{"formula": "amorphous Al₂O₃ surface bearing 7.2 OH groups per nm²", "case": "MoO2Cl2 adsorbed on a full inhibitor layer of tris(dimethylamino)(methyl)silane (bound by SiMe(NMe2)3 + H* → SiC5H15N2* + C2H7N; 1.8 per nm²), 1.11 nm² cell", "xc": "optB88-vdW//r2SCAN+rVV10", "remark": "not checked against measurements; one patch of a glass that a learned potential made; the slab has a lower form", "molecular E_ads, negative for exothermic adsorption [eV]": -1.28}
{"formula": "amorphous SiO₂ surface bearing 4.1 OH groups per nm²", "case": "RuO4 adsorbed on a full inhibitor layer of butanoic acid (bound by nPrCOOH + OH* → C4H7O2* + H2O; 3.4 per nm²), 1.45 nm² cell", "xc": "optB88-vdW//r2SCAN+rVV10", "remark": "not checked against measurements; one patch of a glass that a learned potential made; the slab has a lower form", "molecular E_ads, negative for exothermic adsorption [eV]": -0.60}
{"formula": "amorphous WO₃ with 4.1 OH/nm² (model of the native oxide on W)", "case": "H2O adsorbed on a full inhibitor layer of butanethiol (bound by BuSH + OH* → C4H9S* + H2O; 4.1 per nm²), 1.46 nm² cell", "xc": "HSE06-D3(BJ)//r2SCAN+rVV10", "remark": "r2SCAN+rVV10 missed its lab check on layers' densities and losses; one patch of a glass that a learned potential made", "molecular E_ads, negative for exothermic adsorption [eV]": -0.41}
{"formula": "clean Ru(0001) surface", "case": "bis(ethylcyclopentadienyl)ruthenium adsorbed on a full inhibitor layer of isopropanol (bound by iPrOH → C3H7O* + ½ H2; 3.8 per nm²), less one molecule per cell,, 1.57 nm² cell", "xc": "r2SCAN+rVV10", "remark": "not checked against measurements", "molecular E_ads, negative for exothermic adsorption [eV]": -0.91}
{"formula": "bare Co(0001)", "case": "HfCl4 adsorbed on a full inhibitor layer of acetic acid (bound by AcOH → C2H3O2* + ½ H2; 6.8 per nm²), 1.47 nm² cell", "xc": "optB88-vdW//r2SCAN+rVV10", "remark": "not checked against measurements", "molecular E_ads, negative for exothermic adsorption [eV]": -0.45}
{"formula": "bare TiN(100) surface", "case": "MoO2Br2 adsorbed on a full inhibitor layer of bis(dimethylamino)dimethylsilane (bound by SiMe2(NMe2)2 → SiC4H12N* + C2H6N*; 1.1 per nm²), less one molecule per cell,, 1.78 nm² cell", "xc": "r2SCAN+rVV10", "remark": "not checked against measurements; its electronic state is in doubt", "molecular E_ads, negative for exothermic adsorption [eV]": -5.11}
{"formula": "amorphous TiO₂ surface bearing 4.1 OH groups per nm²", "case": "H2 adsorbed on a full inhibitor layer of 3-hexyne (bound by hexyne + H* → C6H11*; 2.7 per nm²), 1.46 nm² cell", "xc": "optB88-vdW//r2SCAN+rVV10", "remark": "r2SCAN+rVV10 missed its lab check on layers' densities and losses; one patch of a glass that a learned potential made", "molecular E_ads, negative for exothermic adsorption [eV]": -0.10}
{"formula": "amorphous Si₃N₄, surface groups: 4.3 NH₂/nm² + 4.3 NH/nm²", "case": "TiCl4 adsorbed on a full inhibitor layer of acetylacetone (enol) (bound by Hacac + NH2* → C5H7O2* + NH3; 3.4 per nm²), less one molecule per cell,, 1.16 nm² cell", "xc": "ωB97M-V//r2SCAN+rVV10", "remark": "not checked against measurements; one patch of a glass that a learned potential made; the slab has a lower form", "molecular E_ads, negative for exothermic adsorption [eV]": -1.06}